Simulation summary

Q: What does DFT (r2SCAN) give for a neutral Zn vacancy in La5Ag2Zn (space group I4/mcm) (32-atom cell)?
A: The density of electronic states g(E) within roughly 0.4 eV on either side of the Fermi level is 1.123 states/eV per atom.

Q: What does DFT (r2SCAN) give for Y4RuNi3 (space group P4/mmm)?
A: The density of electronic states g(E) within roughly 0.4 eV on either side of the Fermi level is 0.553 states/eV per atom.

Task: estimate the DFT-PBEsol result for a neutral Cu vacancy in AgCu2Zn3 (space group P4/mmm) (24-atom cell).
Answer: density of electronic states g(E) within roughly 0.4 eV on either side of the Fermi level 0.261 states/eV per atom

Q: What does DFT (r2SCAN) give for Zr2InC (space group R-3m)?
A: The density of electronic states g(E) within roughly 0.4 eV on either side of the Fermi level is 0.313 states/eV per atom.

Task: estimate the optB88-vdW result for TaMoS3Se (space group Cm).
Answer: density of electronic states g(E) within roughly 0.4 eV on either side of the Fermi level 0.516 states/eV per atom

Task: estimate the DFT (r2SCAN) result for a neutral Se-on-In antisite defect (next to 3 In and 3 Se) in In3Se2 (space group R-3m) (35-atom cell).
Answer: density of electronic states g(E) within roughly 0.4 eV on either side of the Fermi level 0.319 states/eV per atom

Q: What does MVS give for La substituting for U in UTl3 (space group Pm-3m) (1 in 8)?
A: The density of electronic states g(E) within roughly 0.4 eV on either side of the Fermi level is 0.462 states/eV per atom, the electron spin polarization in an energy window around EF is 2.37 %, the total magnetic moment per cell is 2.632 μ_B and the highest spin magnetic moment among all atomic sites is 2.827 μ_B.

Q: What does DFT (r2SCAN) give for a neutral vanadium-on-Rh antisite defect (site 3 of 3) in V3Rh5 (space group Amm2) (32-atom cell) (remark: doubtful: a missing or small moment may come from starting with too little spin, or none)?
A: The density of electronic states g(E) within roughly 0.4 eV on either side of the Fermi level is 1.014 states/eV per atom.

Task: estimate the DFT-PBEsol result for a Ni-for-Co substitution in MgLa4Co (space group F-43m) (1 in 4).
Answer: density of electronic states g(E) within roughly 0.4 eV on either side of the Fermi level 1.150 states/eV per atom

Q: What does DFT-PBEsol give for a neutral C vacancy (site 4 of 6) in VSiC2 (space group P3m1) (48-atom cell)?
A: The density of electronic states g(E) within roughly 0.4 eV on either side of the Fermi level is 0.436 states/eV per atom.

Task: estimate the DFT (r2SCAN) result for a neutral Zn-on-Ti antisite defect (14-fold site) in Ti4ZnN2 (space group Cmcm) (42-atom cell).
Answer: density of electronic states g(E) within roughly 0.4 eV on either side of the Fermi level 0.453 states/eV per atom

Q: What does OFR2 give for TiTa5 (space group P21/m)?
A: The density of electronic states g(E) within roughly 0.4 eV on either side of the Fermi level is 1.438 states/eV per atom.

Task: estimate the hybrid DFT (HSE06) result for neutral B at an interstitial site in NbO-type MoN (24-atom cell).
Answer: density of electronic states g(E) within roughly 0.4 eV on either side of the Fermi level 0.359 states/eV per atom

Task: estimate the MS0 result for a Na-for-In substitution (6-fold site) in In3Se4 (space group R-3m) (1 in 12).
Answer: density of electronic states g(E) within roughly 0.4 eV on either side of the Fermi level 0.099 states/eV per atom

Q: What does DFT (r2SCAN) give for a neutral C vacancy (site 2 of 2) in Hf8C3N3S2 (space group P-3m1) (48-atom cell)?
A: The density of electronic states g(E) within roughly 0.4 eV on either side of the Fermi level is 0.264 states/eV per atom.

Task: estimate the DFT-PBEsol result for a Zr-for-Y substitution in YMnNi4 (space group F-43m) (1 in 4).
Answer: density of electronic states g(E) within roughly 0.4 eV on either side of the Fermi level 0.845 states/eV per atom, electron spin polarization in an energy window around EF -32.32 %, total magnetic moment per cell 20.73 μ_B and highest spin magnetic moment among all atomic sites 3.767 μ_B

Q: What does DFT (r2SCAN) give for a neutral As vacancy defect in MgRh6SiAs3 (space group P-6m2) (33-atom cell)?
A: The density of electronic states g(E) within roughly 0.4 eV on either side of the Fermi level is 0.462 states/eV per atom.

Task: estimate the hybrid DFT (HSE06) result for Pd4Au (space group Immm).
Answer: density of electronic states g(E) within roughly 0.4 eV on either side of the Fermi level 1.079 states/eV per atom

Q: What does DFT-PBEsol give for Mo4Fe3 (space group Cmmm) (remark: doubtful)?
A: The density of electronic states g(E) within roughly 0.4 eV on either side of the Fermi level is 0.966 states/eV per atom and the highest spin magnetic moment among all atomic sites is 1.129 μ_B.

Q: What does DFT-PBEsol give for an Ag-for-Co substitution in L10 CoPt (space group P4/mmm) (1 in 16)?
A: The density of electronic states g(E) within roughly 0.4 eV on either side of the Fermi level is 1.132 states/eV per atom, the electron spin polarization in an energy window around EF is -55.83 %, the total magnetic moment per cell is 34.1 μ_B and the highest spin magnetic moment among all atomic sites is 1.922 μ_B.

Q: What does DFT (r2SCAN) give for a Ge-for-As substitution in Cu5SnAs (space group P4/mmm) (1 in 4)?
A: The density of electronic states g(E) within roughly 0.4 eV on either side of the Fermi level is 0.275 states/eV per atom.

Task: estimate the DFT (LDA) result for a Br-for-S substitution in YPd3S4 (space group Pm-3n) (1 in 16).
Answer: density of electronic states g(E) within roughly 0.4 eV on either side of the Fermi level 0.304 states/eV per atom

Q: What does DFT (r2SCAN) give for a Sb-for-Pd substitution in Pd3In (space group Pm-3m) (1 in 24)?
A: The density of electronic states g(E) within roughly 0.4 eV on either side of the Fermi level is 0.413 states/eV per atom.

Q: What does DFT (r2SCAN) give for an Y-for-Ta substitution in MAX-phase Ta2GaC (1 in 16)?
A: The density of electronic states g(E) within roughly 0.4 eV on either side of the Fermi level is 0.334 states/eV per atom.